[AM05] (010)-oriented Fe5Ni surface (Cmmm), 7.8-Å-thick slab (remark: doubtful: it includes the strain energy of another functional's geometry): surface energy γ = 3.02 J m-2
[PET-MAD-S 1.6 (machine-learned potential)] AsIn2Pt8 (P4/mmm), Sn substitutional on In (SnIn), 1 out of 8: energy of substitution = 0.28 eV
[DFT-PBEsol] tellurium (P4/mmm): unit-cell edge length a = 3.151 angstrom, cell parameter along the c axis = 3.149 angstrom, density = 6.779 g/cm^3, average distance from each atom to its closest neighbor = 3.149 angstrom, average bond length from Te to its 6 closest atoms = 3.150 angstrom [measured: Te (hexagonal (trigonal symmetry), P3121): density 6.24 g/cm³ (298 K)]
[DFT (LDA)] SnGeSe4 (C2/m), sheet, 1 layer: calculated minimum direct band gap = 0.343 eV
[DFT-r2SCAN] HfOTe (P3m1): unit-cell edge length a = 3.562 angstrom, cell parameter along the c axis = 5.637 angstrom
[DFT-PBEsol] (001)-oriented ordered W0.5Mo0.5 surface (Imma), 13.5-Å-thick slab: electron work function = 4.78 eV
[DFT-PBEsol] (111)-oriented Co3Mn surface (Pm-3m), 7.9-Å-thick slab (remark: doubtful): surface energy γ = 2.86 J m-2
[Stillinger-Weber (force field)] Cd4S4SeZn (Cm): VRH shear modulus G = 38.23 GPa, Hill Young's modulus EH = 95.51 GPa, maximum phonon frequency at Γ (simulation cell) = 425.4 cm^-1, Cd5S4Se–Zn5S4Se mixing energy (Imm2 endmembers as reference) = 11.59 meV per atom, ν_VRH = 0.249, longitudinal wave speed cL in a polycrystal = 4.820 km s⁻¹
[DFT-r2SCAN] (110)-oriented B2Co3Fe surface (Fmm2), 7.3-Å-thick slab: density of states N(E) averaged over approximately EF ± 0.2 eV = 0.534 states/eV per atom, spin polarisation in the vicinity of the Fermi level = -53.47 %, maximum local spin moment = 2.905 Bohr magnetons
[SCAN] AlInLuO6Sc (R3) (remark: doubtful: it includes the strain energy of another functional's geometry): Lu2ScAlO6–In2ScAlO6 mixing energy (R3 endmembers as reference) = -1.100 meV per atom
[rev-vdW-DF2] carborundum (P-6m2), nanosheet, 2-layer-thick film (remark: doubtful): electron affinity (EA) = 2.94 eV [measured: SiC (4H, P63mc): electron affinity 3.2 eV]
[DFT-PBEsol] HfTa2C3 (P-3m1), (10-10) surface, 11.0 Å film: electron work function = 4.49 eV